DFT results

ScPd8Ag2 (space group C2/m); DFT (r2SCAN); reflectance (450 nm): 58 %; reflectance (550 nm): 61 %; reflectance (633 nm): 61 %; reflectance (650 nm): 61 %
MoMnIr2 (space group P4/mmm); DFT (r2SCAN); reflectance (450 nm): 65 %; reflectance (550 nm): 64 %; reflectance (633 nm): 64 %; reflectance (650 nm): 64 %